Calculated properties

| Formula | Symmetry | Case | Functional | Remark | ¹⁴N Fermi contact hyperfine constant [MHz] | Axial part b of the ¹⁴N hyperfine interaction (A∥ = a_iso + 2b) [MHz] |
|---|---|---|---|---|---|---|
| wurtzite aluminum nitride | P6₃mc, no. 186 | S–Li complex (S_N–Li_Al), charge 0, spin 1/2, about Cs symmetry, nucleus: N with 4 Al at 1.89 to 1.90 Å, 2.87 Å from the atom with the most spin, mean of 2 alike | r²SCAN on HSE06 geometries | in a test radical the isotropic part was over 25% off the all-electron value | 5.03 | 3.08 |